AuLiSnZn [F-43m, cubic] by DFT-LDA → E_f -0.29 eV per atom
GeNbScSi [Pmc21, orthorhombic], at the lattice parameters of ScVSiGe by GGA-PBE → density of electronic states g(E) within roughly 0.2 eV on either side of the Fermi level 0.227 states/eV per atom